Q: What does DFT (PBEsol) give for ordered Ga₀.₇₅Al₀.₂₅N(010) (space group No. 8) (d_slab = 7.9 Å)?
A: The ionisation energy is 5.8 eV.

Task: estimate the M05-2X result for BiCd₂YO₆ (space group No. 146) (remark: doubtful).
Answer: calculated max. energy gap near E_F 5.886 eV

Q: What does HSE06 hybrid DFT give for BiSO₃F(010) (space group No. 11) (d_slab = 10.6 Å) (remark: doubtful: it includes the strain energy of another functional's geometry)?
A: The surface energy is 0.3 J/m2.

Q: What does OFR2 give for ordered Mo₁.₅W₀.₅CrPdN (space group No. 69)?
A: The net magnetization is 0.2 μB per atom.

Task: estimate the r2SCAN meta-GGA result for Fe substituting for Pt in Cu3Au-type Pt₃V (1 out of 24) (remark: doubtful: the run may have ended in a false, metastable or unconverged electronic or spin state).
Answer: DOS within ~0.4 eV of E_F 0.847 states/eV per atom, spin polarization near the Fermi level 53.68 %, total spin moment m_s of the cell 16 μB and maximum site-projected spin moment 3.182 μB

Task: estimate the DFT (PBEsol) result for Zn₃Ru(100) (space group No. 139) (d_slab = 3.7 Å).
Answer: DOS within ~0.2 eV of E_F 0.704 states/eV per atom

As measured, undoped Pb3O4 (red lead, P42/mbc) has a band gap of 2.14 eV.
Task: estimate the N12 result for Cd substituting for Pb (3-fold site) in minium (Pb₃O₄) (1 out of 12).
Answer: calculated max. energy gap near E_F 1.663 eV and calculated energy of the lowest unoccupied state relative to the highest occupied state 1.663 eV

Task: estimate the BEEF-vdW result for AuRhMn₂Sb₂ (space group No. 115) (remark: doubtful).
Answer: DOS within ~0.4 eV of E_F 0.376 states/eV per atom

Q: What does BEEF-vdW give for Al₃RuZr₃Ge₂ (space group No. 157)?
A: The DOS within ~0.4 eV of E_F is 0.555 states/eV per atom.

Q: What does r2SCAN meta-GGA give for a neutral vacancy on the Pd sublattice in AgAuPdLa (space group No. 160) (32-atom simulation cell)?
A: The mean radial shift ⟨Δr⟩ of the defect's first neighbours (negative if inward) is -0.005 angstrom and the maximum host-atom displacement Δr_max is 0.119 angstrom.

Q: What does r2SCAN meta-GGA give for a neutral H interstitial in Ca3Pd2Ag7 (space group C2/m) (36-atom cell)?
A: The DOS within ~0.4 eV of E_F is 0.378 states/eV per atom.

Task: estimate the r²SCAN+D3(BJ) result for neutral antisite vanadium on the Te sublattice in Pt₂VSe₄Te₂ (space group No. 12) (supercell size: 27 atoms, reference: pure elements).
Answer: formation energy E_f 1.0 eV